compound & symmetry & method & remark & result \\
\hline
cubic FeNi$_{3}$(100) deposited on cubic Si(100) & - & r²SCAN+rVV10 with HSE06 band edges & this method failed a lab check: a barrier's change between two metals on one substrate & Φ$_{Bn}$ 0.687 eV; Φ$_{Bp}$ 0.428 eV \\
Pt contact to GaSb(110) & - & r²SCAN with HSE06 band edges & this method failed a lab check: a barrier's change between two contacts on one III–V crystal; this method failed a lab check: a barrier's change between two nitrides or other such compounds on Si or Ge & Φ$_{Bn}$ 0.409 eV; Φ$_{Bp}$ 0.128 eV \\
VGe$_{2}$ contact to Si(111) & - & DFT-r2SCAN & - & interface energy 0.918 J/m² \\
PbZrO$_{3}$–Sr$_{x}$Pb$_{1-x}$ZrO$_{3}$ (x = 0.5) heterointerface on LaInO$_{3}$(001) & - & a dielectric-dependent hybrid + SOC & - & valence band step from the second layer to the first layer -0.0240 eV; calculated E$_{g}$(first layer) 3.54 eV; calculated E$_{g}$(second layer) 4.33 eV \\
ZrNbAl6 & P4/mmm & DFT-r2SCAN & - & net magnetization 0.00 μ_B/atom \\
F-43m GaP(110) on C2221 Y3TaO7(100) & - & r²SCAN+rVV10 & - & work of separation W$_{sep}$ 0.903 J/m²; shortest film–substrate distance 1.91 angstrom; interfacial dipole shift 2.01 eV \\
cubic ZnS(110)/C-type Ho$_{2}$O$_{3}$(110) & - & r²SCAN+rVV10 with HSE06 band edges & 4f levels left out & valence band step from the substrate to the film 1.77 eV; conduction band step from the substrate to the film -0.360 eV \\
α-Al(111) on top of rhombohedral Cs$_{2}$O(0001) & - & r²SCAN+rVV10 & - & shortest film–substrate distance 3.82 angstrom; interfacial dipole shift 2.41 eV \\
rhombohedral Bi$_{2}$Se$_{3}$(0001) on top of trigonal MgI$_{2}$(0001) & - & r²SCAN+rVV10 & - & work of separation W$_{sep}$ 0.234 J/m²; shortest film–substrate distance 3.94 angstrom; interfacial dipole shift 0.112 eV \\
β-Mg$_{2}$Si(110) on top of rhombohedral RbTbSe$_{2}$(10-14) & - & r²SCAN+rVV10 & - & work of separation W$_{sep}$ 0.808 J/m²; shortest film–substrate distance 2.70 angstrom; interfacial dipole shift 1.49 eV \\
fcc Au(111) on top of cubic CeO$_{2}$(111) & - & r²SCAN+rVV10 & - & shortest film–substrate distance 2.43 angstrom; interfacial dipole shift 0.715 eV \\
Im-3m Mo(110) on R-3c Al2O3(0001), fit 3 & - & r²SCAN+rVV10 with HSE06 band edges & this method failed a lab check: a barrier's change between two metals on one substrate & Φ$_{Bn}$ 4.49 eV; Φ$_{Bp}$ 3.70 eV \\
a-MgTiO$_{3}$ on a 4H-SiC substrate & - & r²SCAN with hybrid band edges & a learned potential made the glass; this method failed a lab check: barrier for electrons & electron tunneling barrier -0.497 eV \\
cubic Sc$_{3}$MnO & Pm-3m & DFT-r2SCAN & - & formation energy per atom -1.32 eV atom⁻¹ \\
tetragonal TiIr$_{3}$Al$_{2}$ & P4/mmm & DFT-r2SCAN & - & density 13.48 g cm⁻³; energy above the convex hull of competing phases 32 meV atom⁻¹; cohesive energy (E$_{coh}$) 6.57 eV atom⁻¹; Fermi-level density of states 0.31 per eV per atom \\
rock-salt TbAs(100) deposited on cubic NaCl(100) & - & r²SCAN+rVV10 with HSE06 band edges & this method failed a lab check: a barrier's change between two metals on one substrate; 4f levels left out & Φ$_{Bn}$ 2.85 eV; Φ$_{Bp}$ 3.83 eV \\
P-3m1 Ta2C(0001) on P63mc AlN(0001)A, fit 2 & - & r²SCAN+rVV10 with HSE06 band edges & this method failed a lab check: a barrier's change between two metals on one substrate & Φ$_{Bn}$ 2.39 eV; Φ$_{Bp}$ 3.25 eV \\
PbTiO3/CaSn0.5Ge0.5O3 on LaAl0.5Ga0.5O3(001) & - & a dielectric-dependent hybrid + SOC & this method failed a lab check: barrier for electrons & conduction band step from the first layer to the second layer 0.693 eV \\
fcc Au(111) deposited on rocksaline MgMoN$_{2}$(0001) & - & r²SCAN+rVV10 with HSE06 band edges & this method failed a lab check: a barrier's change between two metals on one substrate & Φ$_{Bn}$ 1.55 eV; Φ$_{Bp}$ -0.271 eV \\
In$_{x}$Ga$_{1-x}$As (x = 0.125)–In$_{0.5625}$Al$_{0.25}$Ga$_{0.1875}$P heterointerface on In$_{0.125}$Ga$_{0.875}$As(001) & - & HSE06 + SOC & - & conduction band step from the first layer to the second layer 0.452 eV; valence band step from the second layer to the first layer 0.612 eV; calculated E$_{g}$(first layer) 1.05 eV; calculated E$_{g}$(second layer) 2.12 eV \\
cubic RbMg$_{13}$ & Fm-3c & DFT-r2SCAN & - & cell volume per atom 26.8 Å3/atom \\
cubic SrSe(100)/tetragonal SrS$_{2}$(112), fit 2 & - & r²SCAN+rVV10 with HSE06 band edges & - & valence band step from the substrate to the film -0.539 eV; conduction band step from the substrate to the film 0.0254 eV \\
tetragonal Rb$_{2}$CaH$_{4}$(001)/tetragonal SnO$_{2}$(100) & - & r²SCAN+rVV10 with HSE06 band edges & - & valence band step from the substrate to the film 2.81 eV; conduction band step from the substrate to the film 4.38 eV \\
trigonal Ag$_{2}$F(01-11) on top of tetragonal La$_{2}$O$_{2}$Te(103) & - & r²SCAN+rVV10 & - & shortest film–substrate distance 2.30 angstrom; interfacial dipole shift 0.997 eV \\
cubic Ar(111)/trigonal CaCd$_{2}$Sb$_{2}$(0001) & - & r²SCAN+rVV10 with HSE06 band edges & - & valence band step from the substrate to the film -7.17 eV; conduction band step from the substrate to the film 2.67 eV \\
cubic K$_{2}$SiF$_{6}$(111)/β-K$_{2}$SO$_{4}$(100) & - & r²SCAN+rVV10 with HSE06 band edges & - & valence band step from the substrate to the film -3.25 eV; conduction band step from the substrate to the film -0.627 eV \\
In$_{0.125}$Ga$_{0.875}$As$_{0.1875}$Sb$_{0.8125}$–In$_{0.25}$Al$_{0.1875}$Ga$_{0.5625}$Sb heterointerface on GaSb(001) & - & HSE06 + SOC & - & conduction band step from the first layer to the second layer 0.405 eV; valence band step from the second layer to the first layer -0.0737 eV; calculated E$_{g}$(first layer) 0.355 eV; calculated E$_{g}$(second layer) 0.686 eV \\
P63/mmc Al5C3N(0001) on Pmc21 ScAlN2(100) [wurtzite (11-20)] & - & r²SCAN+rVV10 & - & work of separation W$_{sep}$ 1.60 J/m²; shortest film–substrate distance 1.93 angstrom; interfacial dipole shift 1.22 eV \\
In$_{x}$Ga$_{1-x}$As (x = 0.875)–In$_{0.25}$Al$_{0.75}$As$_{0.5}$Sb$_{0.5}$ heterointerface on In$_{0.375}$Al$_{0.625}$As(001) & - & HSE06 + SOC & - & conduction band step from the first layer to the second layer 1.03 eV; valence band step from the second layer to the first layer -0.0819 eV; calculated E$_{g}$(first layer) 0.376 eV; calculated E$_{g}$(second layer) 1.32 eV \\
fcc Au(111) on top of zinc-blende ZnTe(111)A, fit 4 & - & r²SCAN+rVV10 & - & shortest film–substrate distance 2.72 angstrom; interfacial dipole shift 0.918 eV \\
cubic SrF$_{2}$(110) on top of cubic SrZrO$_{3}$(100), fit 4 & - & r²SCAN+rVV10 & - & work of separation W$_{sep}$ 1.00 J/m²; shortest film–substrate distance 2.29 angstrom; interfacial dipole shift -1.19 eV \\
cubic Li$_{2}$Se(110)/tetragonal AgAlSe$_{2}$(101) & - & r²SCAN+rVV10 with HSE06 band edges & - & valence band step from the substrate to the film -0.242 eV; conduction band step from the substrate to the film 1.12 eV \\